DFT-HSE06 run on Hf2ON2 (P1) finished: calculated least direct gap = 3.26 eV, calculated band gap with spin-orbit coupling = 3.09 eV, calculated least direct gap with spin-orbit coupling = 3.26 eV